Calculated properties

OH/NH-terminated β-Si3N4(0001) (6.0 OH/nm², 6.0 NH/nm²), etch step (*N)2(*NH)SiF + H2O(g) → (*N)(*NH)SiF(OH) + *NH (H2O breaking the Si-N back bond (to *N)), cell area 1.50 nm² by r²SCAN+rVV10 (remark: the saddle covers only a later part of the step; the saddle may be that of another motion; the surface is metastable, as it has a lower form; charges from the smooth valence density) => total Bader charge of the atoms that came from the gas (at the transition state) -0.32 e
amorphous SiO2 with 4.1 Si-CH3 per nm², etch step (*O)3Si(CH3) + HCl(g) → (*O)2SiCl(CH3) + *OH (HCl breaking the Si-O back bond), at the Si that starts bonded to O at 1.61, O at 1.64, O at 1.66 and C at 1.84 Å, whose 1.66 Å bond breaks, 1.45 nm² cell by r²SCAN+rVV10 (remark: may include the release of crowding strain; one patch of a glass that a learned potential made; one site of one small amorphous model; charges from the smooth valence density) => total Bader charge of the atoms that came from the gas (with the products adsorbed) -0.08 e